We ran LDA on CsRb2InBr2Cl2 in P2/m (remark: doubtful: the cell and its end members may not have kept one structure) and found that its formation energy referenced to the P2/m phases of CsRb2InBr4 and CsRb2InCl4 is 18.51 meV per atom.